Calculated properties

triclinic TaCu15Y7LiO32 (P1, No. 1) / r²SCAN+U / formation energy: -2.0 eV per atom
NiPt6Zn2 (C2/m) / r2SCAN meta-GGA / formation energy: -0.3 eV per atom